Simulation summary

## delta-AuSn [P63/mmc], dilute Ag solute
r²SCAN results
remark: it replaces Sn; with a chemical potential of -0.26 eV for the replaced atom
solution enthalpy referenced to the pure solute element: 0.04 eV

## dihafnium silicide [I4/mcm, tetragonal], dilute Ta solute
r²SCAN results
remark: it replaces Hf; with a chemical potential of -0.52 eV for the replaced atom
solution enthalpy referenced to the pure solute element: -0.27 eV

## θ-TaN [P-6m2], dilute Sb solute
r²SCAN results
remark: it replaces Ta; with a chemical potential of -1.59 eV for the replaced atom
solution enthalpy referenced to the pure solute element: 4.52 eV

## A15 V3Si [Pm-3n], dilute Ga solute
r²SCAN results
remark: it replaces Si; with a chemical potential of -1.87 eV for the replaced atom
solution enthalpy referenced to the pure solute element: -0.75 eV

## Mg5Pd2 [P63/mmc, hexagonal], dilute Zr solute
r²SCAN results
remark: it replaces Mg; with a chemical potential of -0.11 eV for the replaced atom
solution enthalpy referenced to the pure solute element: 0.32 eV

## CaPdSi [P21/c, monoclinic], dilute B_Si
r²SCAN results
remark: with a chemical potential of -0.62 eV for the replaced atom
solution enthalpy referenced to the pure solute element: 0.92 eV

## orthorhombic dimolybdenum carbide, dilute Cr solute
r²SCAN results
remark: it replaces Mo; with a chemical potential of -0.08 eV for the replaced atom
solution enthalpy referenced to the pure solute element: 0.32 eV

## Ni3Sn4 [C2/m, monoclinic], dilute Ti solute
r²SCAN results
remark: it replaces Sn; with a chemical potential of 0.0 eV for the replaced atom
solution enthalpy referenced to the pure solute element: -0.11 eV

## AlTi7N8 [Fm-3m, cubic], dilute Co solute
r²SCAN results
remark: it replaces Al; with a chemical potential of -2.23 eV for the replaced atom
solution enthalpy referenced to the pure solute element: -0.20 eV

## HfCoSi [Pnma, orthorhombic], dilute Ga solute
r²SCAN results
remark: it replaces Si; with a chemical potential of -1.59 eV for the replaced atom
solution enthalpy referenced to the pure solute element: -0.50 eV

## Zr5Pb3S [P63/mcm, hexagonal], dilute Sr solute
r²SCAN results
remark: it replaces Zr; with a chemical potential of -0.8 eV for the replaced atom
solution enthalpy referenced to the pure solute element: -0.44 eV

## Ta3GaC2 [P63/mmc, hexagonal], dilute Si solute
r²SCAN results
remark: it replaces Ga; with a chemical potential of -0.29 eV for the replaced atom
solution enthalpy referenced to the pure solute element: 0.05 eV